Relaxed structures from a DFT study of interstitial N near the interface of SiO2 on Si3N4

They can include metastable forms and reference structures, such as a clean host or a free molecule. Learned potentials proposed many of the starting structures, and made any amorphous part.

A periodic cell (H22N163O150Si194, charge -2, net moment 1 μB), relaxed in HSE06:
529
Lattice="11.3 11.3 0 -11.3 11.3 0 0.0291 0.0511 25.4063" pbc="T T T"
O 6.31 10.14 0.136
O -4.995 10.153 0.137
Si -4.433 8.632 0.242
O -2.276 5.906 0.343
N 1.809 6.49 0.34
Si 6.872 8.622 0.253
Si -8.085 9.73 0.317
Si 3.229 9.731 0.303
O -0.814 10.599 0.336
O 10.509 10.583 0.316
N -0.573 7.88 0.414
O -2.3 17.218 0.379
N 1.794 17.771 0.365
N -0.58 19.164 0.446
Si -1.65 2.262 0.683
Si -1.667 13.558 0.712
O 5 5.92 0.793
N -7.104 8.373 0.811
N 4.2 8.369 0.814
O 5 17.225 0.787
O -0.202 2.962 0.936
N 1.683 9.28 0.862
O -0.215 14.254 0.941
N 1.68 20.563 0.89
Si 1.162 2.032 1.059
N -7.521 11.148 1.09
N 3.79 11.148 1.075
Si 1.155 13.331 1.072
Si -5.166 16.101 1.096
Si 6.134 16.104 1.082
N -2.981 3.111 1.271
Si 3.486 3.843 1.325
Si -5.789 10.914 1.287
Si 5.519 10.915 1.278
N -2.999 14.405 1.307
Si 3.486 15.137 1.337
Si -1.281 6.632 1.394
Si -1.291 17.92 1.437
N -5.031 12.342 1.623
N 6.278 12.345 1.6
O -8.732 13.849 1.668
O 2.562 13.847 1.678
N -6.207 14.817 1.725
N 5.099 14.82 1.719
N -4.673 7.968 1.819
N 6.634 7.962 1.836
N -2.036 12.181 1.845
N 9.272 12.18 1.799
Si -0.677 11.137 1.898
Si 10.628 11.136 1.877
N -0.079 5.534 1.982
Si 1.541 6.156 1.965
N -0.097 16.808 2.018
Si 1.524 17.432 1.99
Si -3.526 12.906 2.089
Si 7.785 12.912 2.052
N 0.687 0.887 2.203
N 0.676 12.19 2.218
N 2.718 4.972 2.33
N 2.717 16.263 2.346
N -4.172 5.295 2.413
Si -6.263 8.418 2.378
Si 5.041 8.422 2.382
N -4.187 16.586 2.439
Si 1.32 9.209 2.567
Si 1.306 20.489 2.59
Si -5.784 13.459 2.727
Si 5.53 13.458 2.718
Si -3.243 3.907 2.788
N -6.092 10.059 2.798
N 5.214 10.063 2.789
Si -3.263 15.199 2.824
N -0.314 21.079 2.845
N -2.14 7.153 2.861
H -1.015 9.052 2.924
N -0.306 9.773 2.85
Si -7.543 11.022 2.888
Si 3.766 11.034 2.88
N -2.148 18.406 2.922
Si -3.895 6.934 2.95
Si -3.904 18.225 2.974
H -1.03 20.376 2.98
N 1.502 7.56 3.068
N 1.472 18.84 3.098
Si -0.303 4.646 3.437
N -4.231 13.851 3.418
N 7.093 13.857 3.378
H 3.617 6.912 3.472
N -8.91 10.182 3.512
N 2.39 10.201 3.494
Si -0.319 15.913 3.475
H 3.617 18.193 3.467
N -6.994 12.567 3.632
N 4.319 12.57 3.616
N 0.877 3.43 3.725
N -1.786 3.889 3.709
N -6.899 7.488 3.681
N 4.415 7.487 3.688
N 0.878 14.718 3.737
Si 0.703 1.695 3.824
Si 2.381 4.242 3.842
Si 0.721 12.988 3.843
N -1.808 15.139 3.752
Si 2.387 15.523 3.857
H -1.56 13.159 4.128
H -1.564 1.912 4.159
N -0.838 1.263 4.421
Si -1.626 6.778 4.5
N -0.818 12.568 4.465
N -0.13 6.034 4.609
N -4.484 7.417 4.558
N 6.822 7.367 4.592
Si -1.651 18.004 4.567
N 2.416 5.668 4.723
Si 1.359 6.934 4.723
N 2.412 16.942 4.744
N -0.142 17.284 4.656
Si 1.347 18.196 4.75
N -9.345 12.433 4.891
N 1.978 12.438 4.889
N 3.424 3.52 4.985
N -2.847 5.629 5.037
N 3.451 14.807 4.977
Si -9.407 10.705 5.104
Si 1.918 10.716 5.108
Si 3.551 13.144 5.125
Si -7.788 13.157 5.105
H 7.52 13.818 5.109
N -2.878 16.836 5.12
Si -6.06 7.207 5.156
Si 5.236 7.2 5.17
H -3.897 13.762 5.2
Si -2.227 4.122 5.432
Si -2.273 15.309 5.475
N 0.358 10.416 5.707
Si 10.27 11.558 5.738
N 0.332 21.678 5.655
N -2.026 7.826 5.814
Si -0.983 11.61 5.816
Si -3.506 6.891 5.893
N 8.133 14.122 5.869
Si -3.526 18.131 5.944
N -2.04 19.038 5.887
Si 3.297 4.981 5.96
N 4.856 5.652 6.021
H 5.603 10.646 6.01
N -3.255 14.004 5.961
Si 3.335 16.256 5.96
N 4.875 16.973 5.994
N 1.859 7.694 6.214
N -8.24 10.116 6.243
N 3.099 10.139 6.208
N 8.931 10.615 6.202
N 1.871 18.951 6.239
N -2.373 10.707 6.284
H -0.486 5.168 6.449
H -5.766 10.666 6.42
H -0.439 16.266 6.382
N -6.239 8.275 6.549
N 5.055 8.259 6.553
N -1.144 4.439 6.679
N -7.148 12.82 6.68
N 4.207 12.783 6.66
N -1.122 15.576 6.665
Si -7.947 8.493 6.817
Si 3.359 8.542 6.813
Si 4.477 11.084 6.827
Si -1.994 9.108 6.894
Si -2.049 20.377 6.909
Si -7.041 11.116 6.968
N -0.599 0.817 7.273
N -0.529 12.141 7.346
N 2.258 5.144 7.359
N -4.29 6.554 7.357
Si 0.389 10.641 7.426
Si 7.474 13.766 7.405
N 2.342 16.391 7.39
Si 5.81 16.537 7.4
Si -5.53 16.558 7.44
N -4.322 17.836 7.408
Si 0.32 21.911 7.366
N 6.827 12.228 7.488
Si -3.859 13.783 7.547
Si 7.875 10.959 7.614
N -5.268 14.826 7.644
N 6.072 14.84 7.56
Si 1.825 6.773 7.731
N -3.615 9.16 7.708
N 7.643 9.174 7.691
Si -3.347 10.894 7.738
Si -4.969 8.119 7.835
Si 1.874 18.016 7.761
Si 6.306 8.136 7.856
N -4.541 12.164 7.913
N -0.543 9.281 7.95
N -0.568 20.563 7.957
N -9.711 11.493 8.13
Si 4.78 13.735 8.124
Si -6.657 13.836 8.088
Si -1.088 3.813 8.236
N 0.54 3.14 8.253
N 3.173 7.642 8.313
N 1.63 11.484 8.292
N 0.598 14.433 8.296
Si -1.029 15.06 8.258
N 3.195 18.942 8.336
Si 0.469 1.473 8.387
N -2.384 2.725 8.443
N 4.31 10.569 8.46
Si 0.525 12.775 8.499
N -2.402 14.014 8.494
Si 1.912 4.043 8.618
N -7.118 10.835 8.692
Si 2.029 15.259 8.656
N 4.939 16.805 8.834
N 4.87 5.493 8.857
N 0.547 6.91 8.904
N 3.257 14.179 8.913
N -8.078 14.367 8.872
N 0.604 18.206 8.925
N 8.728 11.199 9.111
N -2.479 11.154 9.187
Si -5.676 11.663 9.234
Si 0.236 8.566 9.284
Si 2.755 10.711 9.319
Si 0.238 19.856 9.276
Si 4.288 6.975 9.446
Si -8.746 10.954 9.415
Si 4.339 18.266 9.442
N -5.663 8.125 9.453
N 5.632 8.062 9.486
Si 9.324 12.758 9.521
N -1.129 4.863 9.6
Si -1.967 12.76 9.581
N -1.037 16.114 9.605
H -6.055 16.227 9.608
H 5.286 16.199 9.568
Si 5.068 11.512 9.725
N -6.251 13.149 9.711
N 5.259 13.161 9.672
N 1.724 9.402 9.805
N 1.682 20.817 9.846
N -0.284 1.22 9.934
N -0.331 12.565 9.987
N 1.797 16.128 10.142
H -1.899 16.174 10.124
H -1.909 4.69 10.216
N 1.662 4.815 10.154
Si 0.203 5.736 10.189
Si 0.312 16.985 10.194
N -4.884 10.637 10.299
N 6.35 10.595 10.348
Si -7.791 13.583 10.407
Si 3.473 13.403 10.521
Si 7.908 11.226 10.596
N 3.528 11.612 10.568
Si -3.304 11.176 10.671
N -8.942 12.275 10.654
Si -5.45 9.116 10.835
N -0.407 8.727 10.872
Si 5.894 9.043 10.868
N 8.383 12.901 10.94
N -0.388 19.914 10.872
N 3.817 6.475 11.037
H -2.523 7.102 11.019
N -2.977 12.882 10.957
N 3.928 17.761 11.037
H -2.477 18.249 11.043
O 1.812 13.309 11.225
Si 0.593 0.819 11.329
Si 2.866 5.022 11.344
Si 3.017 16.254 11.338
Si 1.163 9.301 11.413
Si 1.169 20.464 11.443
Si 0.493 12.418 11.453
Si -1.345 7.591 11.744
N -7.696 14.773 11.707
N 3.832 14.766 11.695
N -0.162 6.292 11.816
N -0.089 17.494 11.83
Si -1.3 18.764 11.755
O -4.271 8.746 11.927
O 7.085 8.678 11.937
N -6.84 9.138 11.912
N 4.513 9.092 11.945
N 8.665 10.753 12.131
N -10.392 10.634 12.243
N -2.661 10.792 12.241
N 0.966 10.822 12.151
Si -7.528 7.593 12.311
Si 3.725 7.62 12.324
N 2.012 8.084 12.403
Si 9.049 12.443 12.418
N 2.047 19.282 12.394
Si -2.358 12.516 12.49
N -0.542 1.562 12.557
N -0.709 12.978 12.642
O 2.176 5.458 12.768
O 2.317 16.707 12.757
Si 1.115 6.681 12.907
Si 1.191 17.854 12.92
Si -3.905 9.947 13
Si 7.452 9.927 12.96
N 6.095 11.043 13.045
N -5.268 11.051 13.04
O -5.729 16.01 12.951
O 5.68 16.024 12.994
Si -6.84 14.833 13.243
Si 4.577 14.821 13.248
N -1.704 8.213 13.306
Si -6.728 10.207 13.306
Si 4.619 10.219 13.292
N -1.678 19.398 13.302
H -1.136 9.03 13.502
O -8.084 11.071 13.507
O 3.266 11.069 13.542
H -1.101 20.207 13.506
O 8.06 12.902 13.648
O -6.018 13.507 13.596
Si 1.671 10.842 13.699
O -3.386 12.985 13.676
O 5.44 13.536 13.668
N -6.627 7.039 13.769
N 4.602 7.012 13.777
Si -9.649 10.707 13.766
Si -5.263 5.966 13.943
O -3.824 6.769 13.916
Si -5.334 17.245 13.924
O -3.884 18.03 13.903
Si -4.892 12.442 13.96
Si 6.532 12.422 13.958
Si 0.08 1.853 14.095
Si 0.022 13.312 14.119
O 1.143 3.061 14.172
N 0.993 14.703 14.269
O 0.779 6.96 14.483
Si -2.885 7.976 14.517
O 0.978 12.054 14.479
O 0.857 18.132 14.501
Si -2.893 19.212 14.488
O 3.539 3.759 14.605
N 7.608 9.431 14.619
O 1.319 9.559 14.623
O -10.404 11.845 14.595
O 3.589 15.009 14.601
N -3.757 9.459 14.653
O 1.448 20.699 14.667
N -6.48 9.537 14.903
N 4.888 9.532 14.882
O -1.066 2.137 15.18
Si -6.794 7.908 15.247
Si 4.48 7.932 15.232
O -1.1 13.495 15.252
O -5.136 16.454 15.338
Si 2.193 3.286 15.394
O -5.069 5.194 15.369
Si 1.447 8.147 15.386
Si 1.513 19.292 15.438
O -4.976 11.834 15.477
O 6.447 11.81 15.476
Si 2.238 14.66 15.455
Si -5.048 10.193 15.625
Si 6.321 10.174 15.601
O 2.972 7.779 15.758
O 3.035 18.927 15.823
O -2.199 19.018 15.939
O -2.182 7.801 15.962
O -8.914 13.176 16.232
O 2.419 13.218 16.26
O 1.485 4.363 16.43
O -5.696 7.418 16.366
O 5.538 7.38 16.361
O 1.571 15.704 16.578
Si -4.966 6.008 16.748
Si -5.02 17.273 16.719
Si -1.075 1.984 16.775
O -0.817 5.819 16.837
O 0.773 8.312 16.844
Si -1.044 13.285 16.838
O -0.845 17.048 16.861
O 0.817 19.51 16.877
Si -1.999 6.839 17.241
O -5.147 9.971 17.244
O 6.183 9.952 17.227
O 0.104 12.237 17.244
O -2.529 12.835 17.215
O 8.744 12.838 17.162
Si -2.037 18.072 17.23
O 0.071 0.972 17.275
O -3.529 17.418 17.345
Si 0.177 4.669 17.377
O -3.481 6.171 17.379
Si -9.624 12.189 17.358
Si 1.711 12.213 17.361
O -0.762 3.376 17.494
O -9.354 10.565 17.475
O 1.996 10.591 17.476
Si 0.208 15.973 17.456
O -0.666 14.634 17.606
O -5.859 16.415 17.76
O 5.49 16.445 17.781
Si 1.222 9.277 18.075
Si 1.21 20.531 18.085
O -6.611 14.074 18.387
O 4.699 14.099 18.392
Si 7.979 13.08 18.549
Si -5.46 10.767 18.622
Si 5.848 10.76 18.594
Si -3.329 13.09 18.578
O 7.289 14.546 18.609
O -4.026 14.551 18.601
O -1.669 18.807 18.646
O -1.613 7.554 18.658
O 4.398 11.465 18.749
O -4.466 12.002 18.732
O 6.844 11.993 18.715
O -9.034 12.854 18.717
O 2.275 12.868 18.737
Si -5.504 15.203 18.743
O -0.214 20.976 18.724
O -0.179 9.738 18.756
O -6.918 11.447 18.775
Si 5.817 15.213 18.752
O 0.574 5.067 18.878
O 0.541 16.447 18.949
Si -7.476 12.928 19.132
Si 3.84 12.941 19.131
O 2.094 8.391 19.154
O 2.085 19.693 19.196
Si -1.334 20.132 19.535
Si -1.298 8.88 19.552
O 9.056 12.784 19.709
O -2.719 9.604 19.791
O 8.558 9.575 19.774
O -2.265 12.818 19.752
O -5.249 9.835 19.938
O 6.035 9.831 19.919
O 3.837 6.571 20.207
O -5.563 15.918 20.184
O 5.749 15.918 20.198
O 3.836 17.867 20.216
Si 2.498 7.475 20.449
Si 0.73 4.965 20.476
Si 0.729 16.286 20.537
Si 2.506 18.775 20.487
O 1.835 3.81 20.711
O -7.393 13.401 20.673
O 3.916 13.408 20.676
O 1.829 15.115 20.728
O 1.307 6.438 20.885
Si -3.919 9.847 20.867
Si 7.363 9.835 20.85
O 1.326 17.745 20.965
O -0.708 20.031 21.043
Si 4.835 5.616 21.08
O -0.679 8.768 21.06
Si 4.837 16.912 21.087
Si 8.968 12.276 21.241
O -0.651 4.541 21.271
Si -2.336 12.298 21.278
O -0.65 15.857 21.33
Si 3.124 3.244 21.502
O -3.633 11.324 21.524
O 7.66 11.317 21.492
Si 3.124 14.542 21.508
O 10.229 11.342 21.614
O -1.057 11.378 21.627
O 2.856 8.464 21.693
O 2.879 19.763 21.726
O 3.982 4.544 21.952
O -5.513 6.538 21.982
O 5.792 6.529 21.98
O -4.026 8.705 22.008
O 7.26 8.702 22.004
O 8.969 13.694 22.027
O 3.984 15.841 21.959
Si -0.451 9.975 22.149
O -2.342 13.711 22.074
Si -0.474 21.234 22.137
Si -1.26 3.549 22.446
O 1.126 10.28 22.379
O 1.103 21.543 22.366
Si -1.259 14.854 22.492
O -8.645 13.768 22.811
O 2.654 13.762 22.816
Si -4.492 7.403 22.878
Si 6.809 7.397 22.88
O -0.011 2.695 22.987
Si -9.121 9.201 22.975
Si 2.191 9.208 22.956
O -0.014 13.984 23.015
O -3.214 6.485 23.271
O -3.213 17.777 23.281
O -1.164 9.481 23.503
O -1.174 20.736 23.499
Si 1.406 2.951 23.682
O -1.981 4.33 23.668
O 1.455 4.628 23.748
Si 1.409 14.243 23.696
O -1.966 15.634 23.722
O 1.278 8.148 23.779
O 1.453 15.921 23.759
O 1.275 19.442 23.809
O 3.686 6.546 24.007
O 3.669 17.848 24.017
O -8.094 9.834 24.068
O 3.232 9.814 24.052
Si -2.968 5.364 24.43
N -5.192 7.792 24.389
N 6.117 7.781 24.398
Si -2.969 16.671 24.457
Si 2.545 5.512 24.583
Si 2.537 16.807 24.6
H -1.731 1.837 24.713
H -1.769 13.126 24.747
O 1.502 1.893 24.903
O 1.506 13.188 24.918
O -4.378 4.772 25.013
O -4.377 16.067 25.029
Si -6.595 7.17 25.139
Si 4.709 7.165 25.142
Si -1.342 9.281 25.093
Si -1.337 20.561 25.096
O 3.354 4.242 25.182
O 3.352 15.538 25.193
O -2.861 8.887 25.341
Si 1.082 8.003 25.374
O 8.444 8.883 25.358
Si 1.075 19.288 25.403
